SevenNet-0 (machine-learned potential) gives YFeNi2Pt2 (Amm2, no. 38) an elastic Debye temperature of 270.4 K.
MACE-MPA-0 (machine-learned potential) gives ZrV2Si6 (C222) an elastic Debye temperature of 679.0 K.